Formula, Symmetry, Case, Functional, Result
MnFePt4Ga2, P4/mmm, -, r²SCAN, lowest optical-branch frequency at the BZ center (negative for an imaginary mode) 60.34 cm⁻¹
Sc3YN2, P63/mmc, -, r²SCAN, V/N 17 Å³/atom
CsKNH₅, "Cm, #8", -, HSE, calculated Eg 4.2 eV
TiSiGe, "Amm2, #38", +1.5% equibiaxial strain in (010), CHGNet 0.3.0 (machine-learned potential), V/N 15 Å³/atom